Calculated properties

CoAsO4 in C2/m, +1.2% biaxial strain in the (100) plane | r2SCAN+rVV10 | total energy per atom referenced to zero strain: 4.893 meV atom⁻¹ | average in-plane stress (tensile positive): 6.293 GPa
ZnSnS2 in R3m, +0.75% biaxial strain in the (0001) plane | r2SCAN+rVV10 | calculated lowest direct bandgap: 1.363 eV
TlLi2AsS4 in I-42m | OFR2 (remark: doubtful) | directional harmonic mean hole mass ⟨1/mh*⟩⁻¹: 0.768 mₑ
MgNbTi in Imm2 | PBEsol | lowest ω_opt(Γ) (< 0 if imaginary): 178.9 1/cm | electron-phonon coupling constant λ: 0.328 | electron mean free path at room temperature: 6.839 nm